Computed values

| Compound | Case | Theory | Remark | Result |
|---|---|---|---|---|
| α-cristobalite SiO2(101) with 4.9 Q3 silanols (single Si-OH) per nm² | reaction O-AlMe2* + NH3 → O-AlMe(NH2)* + CH4 (co-reactant's ligand exchange; following O-H* + AlMe3 → O-AlMe2* + CH4; the grafted Al is bonded to one O and one OH of the surface), surface supercell of 1.63 nm² | transition-state theory on r2SCAN+rVV10 | this method missed its lab check on barriers | log10(rate/s⁻¹) per free site from the gas at 1 Torr, 300 °C 3.6; log10(rate/s⁻¹) per free site from the gas at 1 Torr, 400 °C 3.5; lg(k/s⁻¹), adsorbed state → TS, at 100 °C 1.4; lg(k/s⁻¹), adsorbed state → TS, at 200 °C 3.5; lg(k/s⁻¹), adsorbed state → TS, at 300 °C 4.9; lg(k/s⁻¹), adsorbed state → TS, at 400 °C 5.8 |
| Si(100)-(2×1), with one F on each dimer atom | etch step (*Si)2(*SiF)SiF + HF(g) → (*Si)(*SiF)SiF2 + *SiH (HF breaking the Si-Si back bond), 1.18 nm² cell | transition-state theory on HSE06-D3(BJ)//r2SCAN+rVV10 | r2SCAN+rVV10 missed its lab check on barriers | log10(rate/s⁻¹) per free site, from the gas at 1 Torr and 25 °C -18.8; log10(rate/s⁻¹) per free site, from the gas at 1 Torr and 250 °C -9.4; log10(rate/s⁻¹) per free site, from the gas at 1 Torr and 600 °C -4.4; log10 of the rate coefficient in s⁻¹ for crossing the activation barrier from the adsorbed state, 25 °C -14.1; log10 of the rate coefficient in s⁻¹ for crossing the activation barrier from the adsorbed state, 250 °C -2.8; log10 of the rate coefficient in s⁻¹ for crossing the activation barrier from the adsorbed state, 600 °C 3.2 |
| Ge(111) surface with each topmost Ge atom bonded to one Cl atom | etch step (*Ge)3GeCl + H2O(g) → (*Ge)2GeCl(OH) + *GeH (H2O breaking the Ge-Ge back bond), in-plane cell area of 1.25 nm² | transition-state theory on rev-vdW-DF2//r2SCAN+rVV10 | r2SCAN+rVV10 missed its lab check on barriers | log10(r/s⁻¹) for barrier crossing per vacant site from the gas at 1 Torr and 25 °C -31.2; log10(r/s⁻¹) for barrier crossing per vacant site from the gas at 1 Torr and 250 °C -17.0; log10(r/s⁻¹) for barrier crossing per vacant site from the gas at 1 Torr and 600 °C -9.3; log₁₀[k(25 °C)/s⁻¹] for reaction from the adsorbed complex -24.9 |
| clean Si(001)-(2×1) with a subsurface P atom under the reaction site | reaction GeH4(g) → GeH3* + H* (dissociative adsorption) at the two atoms of one dimer (bare Si and bare Si), surface supercell of 2.36 nm² | transition-state theory on RPBE//r2SCAN+rVV10 | r2SCAN+rVV10 missed its lab check on barriers | log10(rate/s⁻¹) per free site from the gas at 1 Torr, 400 °C -0.6; log10(rate/s⁻¹) per free site from the gas at 1 Torr, 600 °C 0.2; log10(rate/s⁻¹) per free site from the gas at 1 Torr, 800 °C 0.8; log10(rate/s⁻¹) per free site from the gas at 1 Torr, 1000 °C 1.2 |
| H-covered Si(001)-2×1, with one Ge atom just under the site | reaction Si3H8(g) + H* → SiH3* + Si2H6(g) (exchange with a surface group; the molecule's Si atom gives one of its own H atoms to the leaving group, and takes the surface's) at a surface Si atom, surface supercell of 2.36 nm² | transition-state theory on ωB97M-V//r2SCAN+rVV10 | not checked against measurements; a higher saddle may lie on the way; a lower path may exist | log10(rate/s⁻¹) per free site from the gas at 1 Torr, 400 °C -9.3; log10(rate/s⁻¹) per free site from the gas at 1 Torr, 600 °C -6.9; log10(rate/s⁻¹) per free site from the gas at 1 Torr, 800 °C -5.3; log10(rate/s⁻¹) per free site from the gas at 1 Torr, 1000 °C -4.2; lg(k/s⁻¹), adsorbed state → TS, at 400 °C -1.6; lg(k/s⁻¹), adsorbed state → TS, at 600 °C 1.6 |
| bare 4H-SiC(11-20) | etch step CH3F(g) → CH3 (on 1 Si) + F (on 1 Si) (CH3F breaking its C-F bond), cell area 1.07 nm² | transition-state theory on RPBE//r2SCAN+rVV10 | not checked against measurements; a lower path may exist; a spin crossing wasn't calculated | log10(rate/s⁻¹) per free site, from the gas at 1 Torr and 25 °C -4.6; log10(rate/s⁻¹) per free site, from the gas at 1 Torr and 250 °C -1.4; log10(rate/s⁻¹) per free site, from the gas at 1 Torr and 600 °C 0.6 |
| (111)B-oriented InAs with a clean 2×2 surface | reaction H2S(g) → SH* + H* (dissociative adsorption) at two atoms of one trimer (bare As and bare As), surface supercell of 1.92 nm² | transition-state theory on HSE06-D3(BJ)//r2SCAN+rVV10 | r2SCAN+rVV10 missed its lab check on barriers | log10(rate/s⁻¹) per free site from the gas at 1 Torr, 400 °C -7.9; log10(rate/s⁻¹) per free site from the gas at 1 Torr, 550 °C -5.9; log10(rate/s⁻¹) per free site from the gas at 1 Torr, 700 °C -4.5; lg(k/s⁻¹), adsorbed state → TS, at 400 °C -0.9; lg(k/s⁻¹), adsorbed state → TS, at 550 °C 1.4; lg(k/s⁻¹), adsorbed state → TS, at 700 °C 2.9 |
| β-Si3N4(0001) with 6.0 NH2 and 6.0 NH per nm² | reaction N-Ta(NMe2)4* + NH3 → N-Ta(NH2)(NMe2)3* + HNMe2 (co-reactant's ligand exchange; following N-H* + Ta(NMe2)5 → N-Ta(NMe2)4* + HNMe2; the grafted Ta is bonded to one NH of the surface), 1.50 nm² cell | transition-state theory on rev-vdW-DF2//r2SCAN+rVV10 | r2SCAN+rVV10 missed its lab check on barriers | log10(rate/s⁻¹) per free site from the gas at 1 Torr, 100 °C -6.5; log10(rate/s⁻¹) per free site from the gas at 1 Torr, 200 °C -4.8; log10(rate/s⁻¹) per free site from the gas at 1 Torr, 300 °C -3.6; log10(rate/s⁻¹) per free site from the gas at 1 Torr, 400 °C -2.8; lg(k/s⁻¹), adsorbed state → TS, at 100 °C 0.0; lg(k/s⁻¹), adsorbed state → TS, at 200 °C 2.3 |
| bare α-MoO3(010) | ligand transfer O* + NbF5 → O-NbF4* + F*, which hands F to a top Mo atom (originally bonded to 6 O), 1.29 nm² cell | transition-state theory on rev-vdW-DF2//r2SCAN+rVV10 | not checked against measurements; a higher saddle may lie on the way; a lower path may exist; the slab may be too thin | log10(rate/s⁻¹) per free site, from the gas at 1 Torr and 150 °C -7.5; log10(rate/s⁻¹) per free site, from the gas at 1 Torr and 250 °C -6.1; log10(rate/s⁻¹) per free site, from the gas at 1 Torr and 350 °C -5.1; log10 of the rate coefficient in s⁻¹ for crossing the activation barrier from the adsorbed state, 150 °C -0.5; log10 of the rate coefficient in s⁻¹ for crossing the activation barrier from the adsorbed state, 250 °C 1.8; log10 of the rate coefficient in s⁻¹ for crossing the activation barrier from the adsorbed state, 350 °C 3.4 |
| H-passivated AlN(0001), except at the reaction site | reaction GaCH3(g) + NH2* → NH(GaH(CH3))* (insertion in a surface bond) at a surface Al atom, H on 3 of every 4 surface atoms, including a neighbouring Al, 1.00 nm² slab cell | transition-state theory on r2SCAN+rVV10 | not checked against measurements; a higher saddle may lie on the way; the surface rearranged as it relaxed | log10(rate/s⁻¹) per free site from the gas at 1 Torr, 1100 °C 2.3; log10(rate/s⁻¹) per free site from the gas at 1 Torr, 1350 °C 2.4; log10(rate/s⁻¹) per free site from the gas at 1 Torr, 1600 °C 2.5 |
| bare Rh(111) facet | reaction H2O → OH* + H* (dissociative adsorption), surface supercell of 0.99 nm² | transition-state theory on RPBE//r2SCAN+rVV10 | r2SCAN+rVV10 missed its lab check on barriers; its electronic state is in doubt; r2SCAN+rVV10's magnetism here may be an artefact | log10(rate/s⁻¹) per free site from the gas at 1 Torr, 100 °C -8.2; log10(rate/s⁻¹) per free site from the gas at 1 Torr, 200 °C -5.9; log10(rate/s⁻¹) per free site from the gas at 1 Torr, 300 °C -4.4; log10(rate/s⁻¹) per free site from the gas at 1 Torr, 400 °C -3.2 |
| a-Si2N2O (1.7 NH2 nm⁻², 3.4 OH nm⁻², 3.4 NH nm⁻²) | etch step (*NH)2(*O)SiF + HF(g) → (*NH)2SiF2 + *OH (HF breaking the Si-O back bond), 1.18 nm² cell, at the silicon atom that initially has bonds of 1.59 Å to fluorine, 1.64 Å to oxygen and 1.69 and 1.71 Å to nitrogen and loses the 1.64 Å bond | transition-state theory on RPBE//r2SCAN+rVV10 | r2SCAN+rVV10 missed its lab check on barriers; its edge-sharing tetrahedra may be unusually reactive; one patch of a glass that a learned potential made; one site of one small amorphous model; the surface is metastable, as it has a lower form | log10(r/s⁻¹) for barrier crossing per vacant site from the gas at 1 Torr and 25 °C -20.8; log10(r/s⁻¹) for barrier crossing per vacant site from the gas at 1 Torr and 250 °C -10.8; log10(r/s⁻¹) for barrier crossing per vacant site from the gas at 1 Torr and 600 °C -5.4 |
| (110)-oriented copper with a clean surface | etch step HF(g) → F (on 2 Cu) + H (on 3 Cu) (HF breaking its H-F bond), cell area 1.08 nm² | transition-state theory on rev-vdW-DF2//r2SCAN+rVV10 | not checked against measurements | log10(rate/s⁻¹) per free site, from the gas at 1 Torr and 25 °C 1.9; log10(rate/s⁻¹) per free site, from the gas at 1 Torr and 250 °C 2.5; log10(rate/s⁻¹) per free site, from the gas at 1 Torr and 600 °C 3.0; log10 of the rate coefficient in s⁻¹ for crossing the activation barrier from the adsorbed state, 25 °C 7.4; log10 of the rate coefficient in s⁻¹ for crossing the activation barrier from the adsorbed state, 250 °C 9.3 |
| H-passivated GaN(0001), except at the reaction site | reaction NH3(g) + CH3* → NH2* + CH4(g) (exchange with a surface group; the molecule's H atom bonds to the surface group's C atom, and the rest of the molecule stays on the surface) at a surface Ga atom, H on 3 of every 4 surface atoms, including a neighbouring Ga, 1.05 nm² slab cell | transition-state theory on RPBE//r2SCAN+rVV10 | not checked against measurements | log10(rate/s⁻¹) per free site from the gas at 1 Torr, 700 °C -0.1; log10(rate/s⁻¹) per free site from the gas at 1 Torr, 900 °C 0.3; log10(rate/s⁻¹) per free site from the gas at 1 Torr, 1100 °C 0.6; lg(k/s⁻¹), adsorbed state → TS, at 700 °C 6.0; lg(k/s⁻¹), adsorbed state → TS, at 900 °C 7.2; lg(k/s⁻¹), adsorbed state → TS, at 1100 °C 8.1 |
| hydroxylated monoclinic HfO2(-111) with 2.3×10¹⁴ cm⁻² terminal and 2.3×10¹⁴ cm⁻² bridging OH groups | reaction O-Hf(NEt2)3* + H2O → O-Hf(NEt2)2(OH)* + HNEt2 (co-reactant's ligand exchange; following O-H* + Hf(NEt2)4 → O-Hf(NEt2)3* + HNEt2; the grafted Hf is bonded to two O of the surface), surface supercell of 1.31 nm² | transition-state theory on RPBE//r2SCAN+rVV10 | r2SCAN+rVV10 missed its lab check on barriers; a higher saddle may lie on the way; the barrier may be largely the molecule's release from another site | log10(rate/s⁻¹) per free site from the gas at 1 Torr, 300 °C -7.2; log10(rate/s⁻¹) per free site from the gas at 1 Torr, 400 °C -5.8; lg(k/s⁻¹), adsorbed state → TS, at 100 °C -6.5; lg(k/s⁻¹), adsorbed state → TS, at 200 °C -2.4; lg(k/s⁻¹), adsorbed state → TS, at 300 °C 0.2; lg(k/s⁻¹), adsorbed state → TS, at 400 °C 2.1 |
| H-capped InP(001)-2×2 | reaction Zn(C2H5)2(g) + H* → ZnC2H5* + C2H6(g) (exchange with a surface group; the molecule's C atom bonds to the surface group's H atom, and the rest of the molecule stays on the surface) at a surface P atom, a single H on every dimer, surface cell of 1.39 nm² | transition-state theory on HSE06-D3(BJ)//r2SCAN+rVV10 | not checked against measurements | log10(rate/s⁻¹) per free site from the gas at 1 Torr, 400 °C -0.5; log10(rate/s⁻¹) per free site from the gas at 1 Torr, 550 °C -0.2; log10(rate/s⁻¹) per free site from the gas at 1 Torr, 700 °C 0.0; lg(k/s⁻¹), adsorbed state → TS, at 400 °C 5.2; lg(k/s⁻¹), adsorbed state → TS, at 550 °C 6.6; lg(k/s⁻¹), adsorbed state → TS, at 700 °C 7.5 |
| (0001) LaF3 surface | ligand transfer F* + SiBr4 → Br* + SiFBr3, which hands Br to a top La atom (originally bonded to 9 F), cell area 1.33 nm² | transition-state theory on rev-vdW-DF2//r2SCAN+rVV10 | r2SCAN+rVV10 missed its lab check on barriers | log10(rate/s⁻¹) per free site, from the gas at 1 Torr and 150 °C 1.0; log10(rate/s⁻¹) per free site, from the gas at 1 Torr and 250 °C 0.9; log10(rate/s⁻¹) per free site, from the gas at 1 Torr and 350 °C 0.9; log10 of the rate coefficient in s⁻¹ for crossing the activation barrier from the adsorbed state, 150 °C 7.5; log10 of the rate coefficient in s⁻¹ for crossing the activation barrier from the adsorbed state, 250 °C 8.4; log10 of the rate coefficient in s⁻¹ for crossing the activation barrier from the adsorbed state, 350 °C 9.1 |
| clean GaAs(001)-(2×4)β2 | reaction AsH3(g) → AsH2* + H* (dissociative adsorption) at the two atoms of one dimer (bare As and bare As), for a top dimer in a 2.55 nm² periodic cell | transition-state theory on RPBE//r2SCAN+rVV10 | r2SCAN+rVV10 missed its lab check on barriers; a higher saddle may lie on the way | log10(rate/s⁻¹) per free site from the gas at 1 Torr, 400 °C -10.8; log10(rate/s⁻¹) per free site from the gas at 1 Torr, 550 °C -8.1; log10(rate/s⁻¹) per free site from the gas at 1 Torr, 700 °C -6.2 |
| clean (2×1)-reconstructed Si0.75Ge0.25(001) | reaction PH3(g) → PH2* + H* (dissociative adsorption) at the two atoms of one dimer (bare Si and bare Si), surface supercell of 2.41 nm² | transition-state theory on RPBE//r2SCAN+rVV10 | r2SCAN+rVV10 missed its lab check on barriers; one random arrangement of the alloy | log10(rate/s⁻¹) per free site from the gas at 1 Torr, 400 °C 1.8; log10(rate/s⁻¹) per free site from the gas at 1 Torr, 600 °C 1.9; log10(rate/s⁻¹) per free site from the gas at 1 Torr, 800 °C 2.1; log10(rate/s⁻¹) per free site from the gas at 1 Torr, 1000 °C 2.2; lg(k/s⁻¹), adsorbed state → TS, at 400 °C 7.1; lg(k/s⁻¹), adsorbed state → TS, at 600 °C 8.4 |